Computed values

When CoBi2SnO6 (R3) is calculated with DFT (PBEsol), the theoretical VBM–CBM gap is 0.0 eV.

We ran DFT (PBEsol) on RuNiGeSi (P4mm) (remark: without LO-TO splitting) and found that its highest Γ-point phonon frequency is 364 cm^-1.

We ran PET-OMat-S (machine-learned potential) on cubic strontium disilicide and found that its lowest zone-center optical phonon frequency (negative if imaginary) is 80.88 cm^-1.

We ran DFT (PBEsol) on Rb2ScAgCl6 (P4/mmm) (remark: doubtful) and found that its electron band mass is 3.57 m₀.